[Ru(H2O)6]²⁺ + C2O4²⁻ = [Ru(C2O4)(H2O)4] + 2 H2O (aqueous), ligand, in any protonation state: oxalate / LC-ωPBE-D3(BJ)/SMD//B3LYP-D4 with no outer waters (remark: the same calculation in ωB97M-V/SMD missed its lab check; the method's mean absolute error on like measurements is 8.8 log units) / base-10 logarithm of the binding constant K at 25 °C 15.7
Si dangling bond (three Si back bonds) near the interface of ZrO2/SiO2/Si(001), 0.6 Å into the silicon from its upper (001) interface with SiO2 (interface 1) / TASK (remark: one site in one model; the same calculation in HSE06 failed its lab check) / effective Hubbard correlation energy U of the defect at charge 0 0.84 eV
ZnInGaO4 [R3m], Ir on Ga's site, with the pure elements as reservoirs / HSE06 (remark: a hybrid suits this metal reservoir poorly; not checked against measurements) / charge-state -1 formation energy (E_F at the VB maximum) 8.63 eV
GaN, defect pair of a Sc substitutional on Ga and a vacancy on the Ga sublattice (Sc_Ga–V_Ga), M_tot = 3 μ_B at q = 0, M_tot = 2 μ_B at q = -1 / DD-r2SCAN (remark: the spin is unsure; such values missed their lab check) / full width at half maximum of the emission band at 0 K for electron capture at charge 0 0.37 eV / FWHM at 0 K of the luminescence from hole capture by a centre of charge -1 0.34 eV
CH3CC* on Si-terminated CoSi2(111) / RPBE//rev-vdW-DF2 (remark: the same calculation in rev-vdW-DF2 missed its lab check) / formation energy referenced to gas-phase CH4 and H2 4.50 eV
bare rutile TiO2(110), reaction HfCl4 → HfCl3* + Cl* (dissociative adsorption), 1.15 nm² slab cell / rev-vdW-DF2//r2SCAN+rVV10 (remark: not checked against measurements; sensitive to the slab's thickness) / E_ads before reaction (negative = bound) -1.80 eV / E_rxn (product vs. separated reactants) -1.56 eV / reaction energy relative to the separated reactants, product at the best site found -2.68 eV
BuOH adsorbed on amorphous Al2O3 with 7.2 OH per nm², coverage 0.90 per nm², intact / ωB97M-V//r2SCAN+rVV10 (remark: not checked against measurements; one small patch, and a learned potential made the glass; the surface is metastable, as it has a lower form) / adsorption energy E_ads (negative = exothermic) -1.36 eV
gas-phase DI channel e⁻ + MoF4Cl → 2e⁻ + MoF4⁺ + Cl / ωB97M-V//ωB97X-D3(BJ) (remark: not checked against measurements) / thermodynamic threshold energy at 0 K 12.12 eV